DFT results

[LDA] Au1 Bi1 In1 Ni2 (11-20) [P3m1, No. 156], 8.7 Å thin film: work function = 4.6 eV
[PBEsol] As1 Ga5 In1 P5 [P1, No. 1]: volume = 21 Å³ per atom
[r2SCAN] Ru (ruthenium) [Fm-3m, No. 225]: density of states within about 0.4 eV of the Fermi level = 1.082 states/eV per atom
[HSE06] CdCl2-type cobalt chloride, nanosheet, 1 layer thick: electron affinity = 4.0 eV